First-principles data

Li/Ta co-substituted wurtzite GaN with cation-site fractions of 16.7% Li and 16.7% Ta, stress-free, one quasi-random Ga32Li8Ta8N48 cell; PBEsol (remark: the same calculation in r2SCAN+rVV10 missed its lab check; the gap is narrow, which makes responses unsure); optical permittivity perpendicular to c: 7.03; optical permittivity along c: 7.56
Ce-doped wurtzite ZnO with Ce on 2.08% of cation sites and charge-compensating vacancies on 2.08% of cation sites, stress-free, one quasi-random Zn46CeO48 cell; HSE06 (remark: the same calculation in r2SCAN+rVV10 missed its lab check); optical permittivity perpendicular to c: 3.75; optical permittivity along c: 3.83